{"formula": "Ga3BN3P", "sg": "P3m1, #156", "case": "(11-20) face, 7.9-Å-thick slab", "xc": "DFT-HSE06", "electron affinity χ [eV]": 3.59}
{"formula": "tin platinum selenide Sn2PtSe6", "sg": "R-3, #148", "case": "2D form, 1 layer thick", "xc": "r2SCAN+rVV10", "nearest-neighbor distance averaged over all atoms [angstrom]": 2.557, "separation of the outermost nuclei along the surface normal [angstrom]": 2.988, "a-axis length [angstrom]": 6.529}
{"formula": "Nb-W-Mo compound Nb2W3Mo4", "sg": "P-3m1, #164", "xc": "r2SCAN+SOC", "formation energy [eV/atom]": -0.09}
{"formula": "ZrAuCu", "sg": "I4mm", "xc": "DFT-HSE06", "density of states within about 0.2 eV of the Fermi energy [states/eV per atom]": 0.259, "average band velocity magnitude at EF [10⁵ m/s]": 2.469}
{"formula": "CaScCu2Ge2", "sg": "P-3m1", "xc": "DFT-HSE06", "calculated energy gap [eV]": 0.00}
{"formula": "WMn2Al", "sg": "Fm-3m", "case": "(110) surface, 4.1 Å film", "xc": "DFT-PBEsol", "surface energy per unit area [J/m^2]": 2.81}
{"formula": "Ba-Mg-Pt-Al compound BaMgPt2Al", "sg": "I-4m2, #119", "case": "(100) face, 6.4-Å-thick slab", "xc": "rVV10", "density of states within about 0.2 eV of the Fermi energy [states/eV per atom]": 0.460}
{"formula": "Hf2IrRhAs2", "sg": "P-4m2", "xc": "MN12-L", "calculated energy gap [eV]": 0.36}
{"formula": "Mo2GeSi3", "sg": "P4mm", "case": "(110) surface, 6.8 Å film", "xc": "mBEEF", "density of states within about 0.2 eV of the Fermi energy [states/eV per atom]": 0.636}
{"formula": "rubidium strontium chloride RbSrCl3", "sg": "Pnma, #62", "case": "(001) face, 7.6-Å-thick slab", "xc": "SOGGA", "electron affinity χ [eV]": 2.00}
{"formula": "La2Fe2CoPtB4", "sg": "C222, #21", "xc": "DFT-HSE06", "ΘD (elastic) [K]": 458.7}
{"formula": "Mg-Rh-Al compound MgRh2Al", "sg": "Fm-3m, #225", "case": "O_{i}^{0} center, 32 atoms per supercell, pure elements as reference", "xc": "DFT-HSE06", "remark": "doubtful: it includes the strain energy of another functional's geometry", "defect formation enthalpy ΔHf [eV]": 0.29}